Simulation summary

According to r²SCAN with HSE06 band edges, a Co dopant on a W site in Aurivillius-phase Bi2W2O9 (Pbcn, no. 60) (under the most favorable growth conditions for the defect) (remark: further charges may be stable) has a formation energy at the VBM for charge state +2 of 2.27 eV, a formation energy at the VBM for charge state +1 of 3.35 eV, a formation energy at the VBM for charge state 0 of 4.87 eV, a formation energy at the VBM for charge state -1 of 5.84 eV, a formation energy at the VBM for charge state -2 of 7.03 eV and a formation energy at the VBM for charge state -3 of 8.70 eV.

According to r²SCAN with HSE06 band edges, Nb on Ti's site in MgTi2O2(PO4)2 (P21/c) (in the growth that favours it most) (remark: further charges may be stable) has a formation energy at the VBM for charge state +1 of -3.51 eV and a formation energy at the VBM for charge state 0 of 0.67 eV.

At the r²SCAN+rVV10 with HSE06 band edges level, a Si dopant on a P site in rock-salt LaP (under the most favorable growth conditions for the defect) shows a formation energy at the VBM for charge state +1 of 1.10 eV.

At the r²SCAN with HSE06 band edges level, Fe on Ga's site in GaAlN2 (Pmc21) (in the growth that favours it most) shows a formation energy at the VBM for charge state +3 of 0.45 eV and a formation energy at the VBM for charge state +2 of 0.30 eV.

According to r²SCAN+rVV10 with HSE06 band edges, a Sn dopant on an As site in As2TeSe2 (C2/m, no. 12) (4i site, fractional coordinates 0.12, 0, 0.43, growth regime where this defect forms most readily) has a formation energy at the VBM for charge state +1 of 0.45 eV and a formation energy at the VBM for charge state 0 of 0.74 eV.

At the r²SCAN with HSE06 band edges level, antisite Sc on the vanadium sublattice in ScVO2(SeO3)2 (P21/c, no. 14) (under the most favorable growth conditions for the defect) (remark: further charges may be stable) shows a formation energy at the VBM for charge state -1 of 5.55 eV, a formation energy at the VBM for charge state -2 of 7.76 eV and a formation energy at the VBM for charge state -3 of 11.30 eV.

At the r²SCAN with HSE06 band edges level, interstitial Ta in cubic Sc2O3 (Ia-3, no. 206) (under the most favorable growth conditions for the defect) shows a formation energy at the VBM for charge state +2 of -1.95 eV and a formation energy at the VBM for charge state +1 of 1.79 eV.

According to r²SCAN with HSE06 band edges, As on V's site in Ag2VO2(AsO4) (P-1) (in the growth that favours it most) (remark: further charges may be stable) has a formation energy at the VBM for charge state +1 of 0.18 eV and a formation energy at the VBM for charge state 0 of 0.86 eV.

At the r²SCAN+rVV10 with HSE06 band edges level, a S vacancy in ScPSe3S (P-1, no. 2) (under the most favorable growth conditions for the defect) (remark: further charges may be stable) shows a formation energy at the VBM for charge state +1 of 0.68 eV.

At the r²SCAN+rVV10 with HSE06 band edges level, C on O's site in Te4O9 (R-3) (site 18f at 0.03 0.77 0.55, in equilibrium with the phases into which the crystal would decompose) (remark: further charges may be stable) shows a formation energy at the VBM for charge state +3 of 0.32 eV.

According to r²SCAN with HSE06 band edges, antisite W on the Mg sublattice in Sr2MgWO6 (I4/m, no. 87) (under the most favorable growth conditions for the defect) has a formation energy at the VBM for charge state +3 of -9.56 eV, a formation energy at the VBM for charge state +2 of -5.88 eV and a formation energy at the VBM for charge state +1 of -2.20 eV.

According to r²SCAN+rVV10 with HSE06 band edges, a Cl dopant on a F site in Sn3F8 (P21/c, no. 14) (Wyckoff 4e, fractional coordinates (0.31, 0.04, 0.14), defect formation energy minimized over allowed chemical potentials) (remark: further charges may be stable) has a formation energy at the VBM for charge state +2 of -1.57 eV and a formation energy at the VBM for charge state +1 of -0.88 eV.

According to r²SCAN+rVV10 with HSE06 band edges, Mn on Mg's site in MgGeSb2 (I-42d) (in the growth that favours it most) has a formation energy at the VBM for charge state +2 of 1.19 eV, a formation energy at the VBM for charge state +1 of 0.72 eV and a formation energy at the VBM for charge state 0 of 0.40 eV.

At the r²SCAN with HSE06 band edges level, Al on V's site in AlVO4 (C2/m) (in the growth that favours it most) shows a formation energy at the VBM for charge state +1 of 2.01 eV, a formation energy at the VBM for charge state -1 of 5.05 eV and a formation energy at the VBM for charge state -2 of 7.36 eV.

According to r²SCAN with HSE06 band edges, S on N's site in Al17O21N3 (P1) (site 1a at 0.48 0.24 0.51, in the growth that favours it most) (remark: further charges may be stable) has a formation energy at the VBM for charge state +1 of -1.49 eV.

According to r²SCAN with HSE06 band edges, a Cl dopant on an O site in Ti3O3N2 (Cmcm, no. 63) (Wyckoff site 8f, x = 0, y = 0.04, z = 0.12, chemical potentials fixed by the decomposition phases) (remark: further charges may be stable) has a formation energy at the VBM for charge state +1 of -0.26 eV.

According to r²SCAN with HSE06 band edges, a native Bi interstitial in Bi3InO6 (R-3, no. 148) (under the most favorable growth conditions for the defect) (remark: further charges may be stable) has a formation energy at the VBM for charge state +2 of -0.48 eV and a formation energy at the VBM for charge state +1 of 1.34 eV.

At the r²SCAN with HSE06 band edges level, a Gd dopant on a Hg site in Cu2HgO4 (I41/a, no. 88) (in equilibrium with the competing phases the host would decompose into) (remark: further charges may be stable) shows a formation energy at the VBM for charge state +1 of -1.41 eV.

At the r²SCAN with HSE06 band edges level, a substitutional Sn impurity in diamond (C) (under the most favorable growth conditions for the defect) shows a formation energy at the VBM for charge state 0 of 13.80 eV.

According to r²SCAN with HSE06 band edges, interstitial H in Ba2YTaO6 (Fm-3m, no. 225) (under the most favorable growth conditions for the defect) (remark: The perfect crystal gains by a distortion that a defect or a carrier set off in another calculation, so it is probably unstable at 0 K, and these numbers are for the undistorted form) has a formation energy at the VBM for charge state +1 of -1.66 eV.

According to r²SCAN with HSE06 band edges, a W dopant on a Ta site in double perovskite Sr2ScTaO6 (P21/c, no. 14) (under the most favorable growth conditions for the defect) (remark: further charges may be stable) has a formation energy at the VBM for charge state +1 of -3.95 eV, a formation energy at the VBM for charge state 0 of 0.10 eV, a formation energy at the VBM for charge state -1 of 4.52 eV, a formation energy at the VBM for charge state -2 of 9.31 eV and a formation energy at the VBM for charge state -3 of 15.25 eV.

At the r²SCAN with HSE06 band edges level, a Ca dopant on an Y site in Gd2S3-type Y2O3 (4c site (0.18, 0.25, 0.2), most favorable growth conditions for this defect) shows a formation energy at the VBM for charge state 0 of 1.26 eV and a formation energy at the VBM for charge state -1 of 2.12 eV.

According to r²SCAN with HSE06 band edges, Cl on O's site in Ca3(BO3)2 (R-3c) (in the growth that favours it most) has a formation energy at the VBM for charge state +1 of -0.82 eV.

At the r²SCAN with HSE06 band edges level, interstitial Cd in HgCdO2 (R-3m) (in equilibrium with the phases into which the crystal would decompose) (remark: further charges may be stable) shows a formation energy at the VBM for charge state +2 of 0.60 eV.